(110) surface of α-PbO2-type (Pbcn) GeO2, at a water chemical potential of -1.0 eV relative to the isolated molecule at 0 K, lowest termination found by r²SCAN+rVV10 (remark: not checked against measurements) => water coverage 6.1 H2O per nm²
surface of monoclinic P21/c Hf0.5Zr0.5O2 cut parallel to the (101) plane, at a water chemical potential of -1.5 eV relative to the isolated molecule at 0 K, lowest termination found by r²SCAN+rVV10 (remark: not checked against measurements) => water coverage 4.9 H2O per nm²
(201) face of the Pbca phase of HfO2, long axis a, with water at a chemical potential of -1.0 eV from a free molecule's energy at 0 K, lowest termination found by r²SCAN+rVV10 (remark: not checked against measurements) => water coverage 8.1 H2O per nm²